DFT results

1. Rh4Zn3Bi [I4/mmm]: optB86b-vdW density of electronic states g(E) within roughly 0.2 eV on either side of the Fermi level 0.257 states/eV per atom
2. Ge4RuP4 [P1], uniaxially strained by -1.5% along [100]: HSE06 hybrid DFT calculated direct gap E_g,dir 1.902 eV, E_strain 2.055 meV/atom, uniaxial stress (+ tensile, − compressive) -2.396 GPa
3. Y2PtZn [P4/mmm]: DFT (PBEsol) (remark: without LO-TO splitting) highest Γ-point phonon frequency 189 1/cm
4. BeO [F-43m]: PBEsol+D3(BJ) (remark: doubtful: it includes the strain energy of another functional's geometry) E − E(P42/mnm) -39.47 meV/atom
5. Co4Ni3 [I4/mmm]: EAM (force field) (remark: without LO-TO splitting) highest Γ-point phonon frequency 309 1/cm
6. AgZnAlSe3 [Cm], Cm ordered phase, 57% dissimilar pairs: DFT (PBEsol) volume 23.6 Å³/atom
7. LiZrNiIn [P4/nmm]: HISS+SOC calculated E_g 0.00 eV
8. Ag7Al [Fmmm], sheared by +4.5% between the [010] and [100] axes: HSE06 hybrid DFT calculated E_g 0.00 eV
9. BeZnSeTe [I-4m2]: DFT (PBEsol) formation enthalpy -0.50 eV atom⁻¹
10. WSeBr2I2 [P1]: HSE06 hybrid DFT calculated direct gap E_g,dir 1.348 eV
11. ZrTaMo6 [Amm2]: MACE-MPA-0 (machine-learned potential) lowest zone-centre optic mode frequency (negative when imaginary) 130.5 1/cm
12. Mg2TiO4 [I-42d]: r2SCAN meta-GGA volume 12.6 Å³/atom